PBEsol+U+V gives CuCr2O4 (#141) (element: Cu) a mean U_LR of 8.90 eV, an average metal–ligand intersite Hubbard V from linear response of 1.15 eV and a d character of the VBM (PBEsol+U+V) of 26 %.
r²SCAN predicts that KAg2F6 (#83) has an average volume per atom of 16.8 A^3/atom.